Si–Ge bond cleavage in SiF<sub>3</sub>-Ge(GeH<sub>3</sub>)<sub>3</sub> (a cluster model of SiGe) by HF<sub>2</sub>⁻ in aqueous solution, 3 further explicit waters, etchant at 1 mol/L, associative path
functional: LC-ωPBE-D3(BJ)/SMD//B3LYP-D4
remark: this method missed its lab check; the vibrations don't confirm a saddle
free energy at 25 °C of the third activated complex (cleavage of the Si-Ge bond) with the separated reactants taken as zero: 34.4 kJ/mol

the reaction Rh(acac)(cod)(g) + 3/4 (CH3)3CNH2(g) → Rh(s) + 15/4 CH3CHCH2(g) + 2 CH2CO(g) + 3/4 HCN(g), acac: acetylacetonate, cod: 1,5-cyclooctadiene
functional: CCSD(T) with measured sublimation enthalpies
enthalpy change of the reaction at 298 K: 4.61 eV

amorphous In-Ga oxide (In:Ga = 1:5), In atom (neighbours O at 2.14, 2.17, 2.24, 2.25 and 2.40 Å; H at 1.72 Å; nearest metal Ga at 3.11 Å; 1.72 Å from the defect) at interstitial H (charge -1; as H on metal; nearest metals In at 1.7 Å, Ga at 2.3 Å, Ga at 2.7 Å, Ga at 2.9 Å and Ga at 3.0 Å)
functional: HSE06 on r2SCAN geometries
remark: such values missed their lab check, which had only other elements; a learned potential made the glass; usually not the lowest form at this charge; includes a lasting rearrangement of the glass
¹¹⁵In C_Q: -429 MHz
electric-field-gradient (EFG) asymmetry η: 0.67

tetragonal zirconium oxide, Co on the Zr site, with the pure elements as reservoirs
functional: r2SCAN with HSE06 band edges
remark: not checked against measurements
energy of defect formation with the Fermi level at the gap centre: 8.10 eV
favored charge state for the Fermi level at the gap center: -2 e

gas-phase conversion of W(OH)2Br3 to W(OH)3Br2 via protonolysis by H2O with release of HBr
functional: ωB97M-V//ωB97X-D3(BJ)
remark: this method missed its lab check on activation energies; strong spin-orbit coupling is left out
activation enthalpy at 298 K relative to the separated reactants on the doublet surface: 7.2 kJ/mol

OH adsorbed on Mo(321) precovered with 2.7 CH2CHCH2 per nm², 1.11 nm² cell
functional: rev-vdW-DF2
Bader net charge Q<sub>ads</sub>: -0.62 e
adsorption-induced work function change: 0.01 eV
upper end of the adsorbate's harmonic vibrational spectrum: 3626 cm⁻¹

formation of SiI<sub>2</sub>* and an adsorbed iodine atom from SiI<sub>3</sub>* on silicon-terminated C49-type TiSi<sub>2</sub>(021) (Miller indices for a < c < b)
functional: harmonic transition-state theory on r2SCAN+rVV10//rev-vdW-DF2
remark: the same calculation in rev-vdW-DF2 missed its lab check on barriers; the surface itself rearranges; an adsorbate has partly split; DFT didn't follow the whole path; the saddle is mainly another motion than the bond's breaking
log10 k<sub>f</sub>(200 °C) in s⁻¹: 9.7
log10 k<sub>f</sub>(300 °C) in s⁻¹: 10.2
log10 k<sub>f</sub>(400 °C) in s⁻¹: 10.6

hydroxylated m-HfO<sub>2</sub>(001) with 7.6 bridging OH/nm², band of the antisymmetric Hf-O stretch of OH bonded to two Hf (mixed with the symmetric Hf-O stretch of OH bonded to two Hf; Hf-O stretch of OH bonded to two Hf; 2 modes per cell) at the reacting site after the step O-H* + O-HfCl3* → (O)2HfCl2* + HCl (earlier: HfCl4 binds at O-H and loses Cl as HCl; one surface proton had also moved), 1.1 nm² cell
functional: DFT-PBEsol
remark: not checked against measurements; the product may have lower forms; less sure, as it couples to atoms that were held
integrated IR absorption intensity per cell, polarised along the surface normal: 9.9 km/mol

product complex of the gas-phase protolysis Rh(CH2CHCHCH2)Cp + HI → Rh(CH2CHCHCH2)I + CpH, singlet
functional: PBE0-D3(BJ)//ωB97X-D3(BJ)
remark: not checked against measurements
H(298 K) − ΣH(free reactants, 298 K): -54.7 kJ/mol

HfZrO4 (Pc), Sc on Hf's site next to Y on Zr's site, polar orthorhombic phase, Hf and Zr in alternate (001) planes, charge -1, spin 1/2, about C1 symmetry, nucleus: O with 1 Hf at 2.04 Å, 1 Sc at 2.16 Å and 1 Zr at 2.16 Å, 2.73 Å from the atom with the most spin
functional: hybrid DFT (HSE06)
remark: this charge is never the stable one; the sign means little, as η is near 1
electric quadrupole interaction constant eQV_zz/h of O-17: 0.81 MHz
EFG asymmetry (V<sub>xx</sub> − V<sub>yy</sub>)/V<sub>zz</sub>: 1

Si(100)-(2×1), with one I on each dimer atom, etch step (*Si)2(*SiI)SiI + H2O(g) → (*Si)2(*SiI)Si(OH) + HI(g) (H2O replacing I), 1.18 nm² cell
functional: transition-state theory on HSE06-D3(BJ)//r2SCAN+rVV10 with a CCSD(T) cluster correction
remark: r2SCAN+rVV10 missed its lab check on barriers; a higher saddle may lie on the way; includes the strain of a crowded layer
log base 10 of the number of barrier crossings per second per open site from the gas at 25 °C and 1 Torr: -15.9
log base 10 of the number of barrier crossings per second per open site from the gas at 250 °C and 1 Torr: -8.5
log base 10 of the number of barrier crossings per second per open site from the gas at 600 °C and 1 Torr: -4.5
log₁₀[k(25 °C)/s⁻¹] for reaction from the adsorbed complex: -10.2
log₁₀[k(250 °C)/s⁻¹] for reaction from the adsorbed complex: -2.0

amorphous InGaZnO<sub>4</sub>, O atom (bonded to 1 In, 1 Ga and 1 Zn; to 1 In, 1 Ga and 2 Zn without the defect; 3.23 Å from the defect) at an O vacancy with one H 2.7 Å away (charge -1; as H on metal; the missing O was bonded to 1 In and 2 Zn; the metals nearest to the vacant site are Zn at 1.2 Å, Zn at 1.8 Å, In at 2.3 Å, Ga at 2.9 Å and Ga at 2.9 Å)
functional: DFT (r2SCAN)
remark: not checked against measurements; a learned potential made the glass; metals trap two of the electrons, and in HSE06 such forms are almost never as stable as charge +1; without the cell's charged background, about 0.2 eV higher per unit of positive charge; with the core hole its sign may differ
initial-state O 1s binding energy relative to the average for oxygen in the defect-free film: -0.41 eV
initial-state O 1s core-level binding energy shift relative to the same atom in the defect-free structure: -0.18 eV